Calculated properties

r²SCAN run on orthorhombic Mg14CdZnO16 (Pmmm, no. 47), T/K = 600 finished: lattice thermal conductivity κL of an individual 100 nm crystallite along the a axis = 5.6 W/(m·K), κL along b in a single 100 nm grain = 5.0 W/(m·K), intragranular κ_lat along the c axis (grain size 100 nm) = 4.3 W/(m·K)
r2SCAN+rVV10 run on trigonal Ba2H2Se (P-3m1, no. 164), T/K = 300 finished: lattice thermal conductivity κL of an individual 100 nm crystallite along the a axis = 5.3 W/(m·K), κL along b in a single 100 nm grain = 5.3 W/(m·K), intragranular κ_lat along the c axis (grain size 100 nm) = 4.6 W/(m·K)